Computed values

With HSE06 on r2SCAN+rVV10 geometries, we obtain for Pbcn-phase HfO2 with Mg and Nb substituting 6.25% and 12.5% of the cations, respectively (unstressed, disorder represented by a single Hf26Nb4Mg2O64 quasirandom cell) (remark: not checked against measurements) an energy difference from the polar Pca2_1 phase, E − E(Pca2_1) of -17.7 meV per formula unit.
Calculations on tetragonal (P42/nmc) Hf0.5Zr0.5O2:Tb with Tb at a cation-site fraction of 6.25% and compensating V_O at an O-site fraction of 1.56% (unstressed, disorder represented by a single Hf15Zr15Tb2O63 quasirandom cell) with r2SCAN (remark: the same calculation in r2SCAN+rVV10 missed its lab check) yield an energy difference from the polar Pca2_1 phase, E − E(Pca2_1) of 24.2 meV per formula unit.
Calculations on non-polar orthorhombic (Pbcn) Hf0.5Zr0.5O2 with Ge on 3.12% of the cation sites and Ti on 3.12% of the cation sites (stress-free, one quasi-random Hf15Zr15GeTiO64 cell) with HSE06 on r2SCAN+rVV10 geometries (remark: not checked against measurements) yield an energy difference from the polar Pca2_1 phase, E − E(Pca2_1) of -2.0 meV per formula unit.